{"compound": "orthorhombic Be6Rh5Zn", "space_group": "Immm", "method": "DFT-r2SCAN", "4d orbital population per Rh atom (occupied states)": 8.3, "rhodium 4d band centre (filled states only, Fermi level at zero) [eV]": -2.75, "3d orbital population per Zn atom (occupied states)": 9.9, "zinc 3d band centre (filled states only, Fermi level at zero) [eV]": -7.52}
{"compound": "La8Sn5Bi", "space_group": "I-4", "method": "DFT-r2SCAN", "remark": "metallic, and in good metals electrons carry most of the heat", "bulk-to-shear modulus ratio": 1.85, "P-wave velocity VP [km s⁻¹]": 3.58, "shear-wave speed cs [km s⁻¹]": 2.01, "vm [km s⁻¹]": 2.23, "Debye temperature (ΘD) [K]": 205, "amorphous limit of the lattice thermal conductivity [W/(m K)]": 0.40}